DFT results

| formula | space group | functional | remark | result |
|---|---|---|---|---|
| SnYb | P4/mmm, no. 123 | r2SCAN | - | bulk resistivity times mean free path along the axis where the product is largest 27.0 ×10⁻¹⁶ Ω m² |
| Cu$_{2}$EuSi$_{2}$ | I4/mmm, no. 139 | r2SCAN | - | absorption cross section per unit volume of a small sphere in water from 400 to 700 nm 20 μm²/μm³; absorption cross section per unit volume of a small sphere in water from 700 to 1350 nm 8.4 μm²/μm³ |
| Ag$_{2}$AuLa$_{3}$ | Cmmm, no. 65 | r2SCAN | metallic, and in good metals electrons carry most of the heat | Pugh's ratio B/G 3.51; longitudinal sound velocity 3.16 km s⁻¹; transverse sound velocity 1.44 km s⁻¹; Debye sound velocity v$_{D}$ 1.62 km s⁻¹; Debye temp. 160 K; minimal lattice thermal conductivity (k$_{min}$) 0.37 W m⁻¹ K⁻¹ |
| C$_{24}$H$_{12}$I$_{4}$N$_{2}$ | P$\bar{1}$, no. 2 | r2SCAN+rVV10 shifted to the HSE06 gap | - | RI at 589 nm (vibration direction 29° from a) 1.73; refractive index at 589 nm in a direction 38° from the b axis 2.35; RI at 589 nm (38° from the c axis) 2.98 |
| MgSb | Pbca, no. 61 | r2SCAN+rVV10 | - | mean Bader charge on magnesium atoms 1.56 e; mean Bader charge on antimony atoms -1.56 e |
| Ca4PtAu3 | Pmm2 | r2SCAN | - | computed fundamental gap including spin–orbit effects 0.00 eV |
| In$_{2}$PtY$_{6}$ | P$\bar{6}$2m, no. 189 | r2SCAN | - | net magnetic moment μ 0.3 μ_B/atom |
| Br$_{6}$Cs$_{3}$Np | P2$_{1}$/c, no. 14 | r2SCAN+rVV10 | - | ΔE$_{hull}$ 37 meV per atom; cohesive energy of the solid 3.63 eV per atom; D$_{calc}$ 4.28 g cm⁻³; heat of formation with spin-orbit effects included -1.985 eV per atom |
| AlCoCu$_{14}$ | Amm2, no. 38 | r2SCAN | - | ΔE$_{f}$ 0.0 eV per atom |
| C$_{24}$H$_{24}$MnN$_{6}$O$_{4}$ | P$\bar{1}$, no. 2 | r2SCAN+rVV10 | - | C$_{11}$ 32.3 GPa; C$_{12}$ 25.1 GPa; C$_{13}$ 16.3 GPa; C$_{22}$ 43.9 GPa; C$_{23}$ 18.7 GPa; C$_{33}$ 33.5 GPa |
| Au$_{2}$Ga$_{2}$MgSc | P$\bar{3}$m1, no. 164 | r2SCAN | - | Sc 3d partial density of states at the Fermi level per eV per Sc atom 0.85; Au 5d partial density of states at the Fermi level per eV per Au atom 0.10; Ga 4s partial density of states at the Fermi level per eV per Ga atom 0.022; Ga 4p partial density of states at the Fermi level per eV per Ga atom 0.40 |
| AlSc$_{3}$ | P6$_{3}$/mmc, no. 194 | r2SCAN | - | net magnetic moment μ 0.4 μ_B/atom |